Simulation summary

compound & space group & case & method & result \\
\hline
Ho2Pt & Pnma, no. 62 & (001) surface & learned potential, on a structure that it relaxed and DFT didn't & nitrogen adatom adsorption energy Ead predicted by an ML potential on its own relaxed structure -2.31 eV \\
ReIr2 & I4/mmm & - & GGA-PBE & formation energy per atom -0.17 eV atom⁻¹ \\
TlVO3·H2O & P21, no. 4 & - & r2SCAN meta-GGA & average volume per atom 13.3 Å³ per atom \\
AuScSe2 & P63/mmc, no. 194 & - & HSE06 hybrid DFT & calculated smallest direct gap 1.54 eV \\